PET-OMat-S (machine-learned potential) predicts that Ga$_2$Cu$_3$NiHf$_2$ in P3m1 has a bulk modulus B$_0$ of 136 GPa.
MACE-MPA-0 (machine-learned potential) gives Ni$_2$ZrHfSi$_2$Ge$_2$ in Pmm2 (m/n superlattice, m = 1, n = 1) a bulk modulus B$_0$ of 124 GPa.
hybrid DFT (HSE06) predicts that γ-TiAl in P4/mmm has a bulk modulus B$_0$ of 122 GPa. In the lab, TiAl (γ, P4/mmm) shows a bulk modulus of 111 GPa.
DFT (PBEsol) predicts that Pb$_3$In$_3$Ir$_4$ in P2/m (m/n superlattice, m = 1, n = 1) has a bulk modulus B$_0$ of 132 GPa.
MACE-MPA-0 (machine-learned potential) predicts that Ni$_2$YSiGe in P4/nmm (m/n superlattice, m = 1, n = 1) has a bulk modulus B$_0$ of 121 GPa.
SevenNet-0 (machine-learned potential) gives AgPtIr$_2$W$_2$Mo$_2$ in Pm (m/n superlattice, m = 2, n = 2) a bulk modulus B$_0$ of 307 GPa.
PET-OMat-S (machine-learned potential) gives Hf3Nb3Sn2 in R-3 (2 + 2 superlattice) a bulk modulus B$_0$ of 115 GPa.
DFT (PBEsol) gives ordered Al$_{0.5}$Ga$_{0.5}$N in P3m1 (m/n superlattice, m = 2, n = 2) a bulk modulus B$_0$ of 196 GPa.
PET-OMAD-S (machine-learned potential) gives ordered CdSe$_{0.5}$S$_{0.5}$ in P3m1 (m/n superlattice, m = 3, n = 3) a bulk modulus B$_0$ of 55 GPa.
SevenNet-0 (machine-learned potential) predicts that Co$_4$NbTi in Pmma (m/n superlattice, m = 2, n = 2) has a bulk modulus B$_0$ of 187 GPa.
MACE-MPA-0 (machine-learned potential) gives Fe$_2$WMoTa$_4$ in P4/mmm (m/n superlattice, m = 1, n = 1) a bulk modulus B$_0$ of 274 GPa.
MACE-MPA-0 (machine-learned potential) predicts that Cu$_2$Al$_2$Rh in P4/n (m/n superlattice, m = 2, n = 2) has a bulk modulus B$_0$ of 136 GPa.
MACE-MPA-0+D3(BJ) (machine-learned potential) predicts that LaSrNO in R3m has a bulk modulus B$_0$ of 98 GPa.
DFT (PBEsol) gives AgGaSeS in Pmm2 (1 + 1 superlattice) a bulk modulus B$_0$ of 66 GPa.
MACE-MPA-0 (machine-learned potential) predicts that AlPtCoTa in Pmma has a bulk modulus B$_0$ of 216 GPa.
EAM (force field) gives FeMoTa$_2$ in P4/mmm a bulk modulus B$_0$ of 185 GPa.
DFT (r2SCAN) gives CuBaSb in P6$_3$/mmc a bulk modulus B$_0$ of 49 GPa.
MACE-MPA-0 (machine-learned potential) gives Co2Cu3Pd3 in Pmmn (2 + 2 superlattice) a bulk modulus B$_0$ of 153 GPa.
PET-OMat-S (machine-learned potential) gives Mo₃MnInSnC₂ in P3m1 (SL with (m, n) = (1, 1)) a bulk modulus B$_0$ of 128 GPa.
PET-OMat-S (machine-learned potential) gives AuCuTi in P6/mmm (m/n superlattice, m = 1, n = 1) a bulk modulus B$_0$ of 135 GPa.
PET-OMAD-S (machine-learned potential) predicts that Ir$_2$SiGeP$_2$ in Pm (m/n superlattice, m = 2, n = 2) has a bulk modulus B$_0$ of 184 GPa.
EAM (force field) gives Ni$_3$Pd in P6$_3$/mmc a bulk modulus B$_0$ of 147 GPa.
r²SCAN+D3(BJ) predicts that 1T-PtSe$_2$ has a bulk modulus B$_0$ of 46 GPa.
PET-OMat-S (machine-learned potential) predicts that TiCr2 in Fd-3m has a bulk modulus B$_0$ of 193 GPa. When TiCr2 (C14, P63/mmc) is measured, the bulk modulus is 159 GPa.
DFT (PBEsol) gives In$_4$AuRh in P4/mmm a bulk modulus B$_0$ of 92 GPa.
PET-OMat-S (machine-learned potential) gives InAlAg$_2$Se$_4$ in P2$_1$ (m/n superlattice, m = 2, n = 2) a bulk modulus B$_0$ of 41 GPa.
PET-OMat-S (machine-learned potential) gives CaCoAuGe2 in I-4m2 a bulk modulus B$_0$ of 78 GPa.
PET-OMat-S (machine-learned potential) gives PtCoMo$_2$ in I4/mmm a bulk modulus B$_0$ of 249 GPa.
SevenNet-l3i5 (machine-learned potential) predicts that GaInPt$_2$Si$_2$ in P$\bar{4}$m2 (m/n superlattice, m = 1, n = 1) has a bulk modulus B$_0$ of 99 GPa.
PET-OMat-S (machine-learned potential) predicts that PtNiSi in P4/nmm has a bulk modulus B$_0$ of 209 GPa.
DFT (r2SCAN) gives Cu$_2$NaKTeSe in P3m1 (m/n superlattice, m = 1, n = 1) a bulk modulus B$_0$ of 37 GPa.
SevenNet-l3i5 (machine-learned potential) gives HgZn$_3$MnZr in R3m a bulk modulus B$_0$ of 88 GPa.